Simulation summary

formula; case; theory; energy relative to the unstrained cell [meV/atom]; uniaxial stress, positive in tension [GPa]
rock-salt LiF; +1% uniaxial strain parallel to [001]; PBEsol+D3; 0.342; 1.336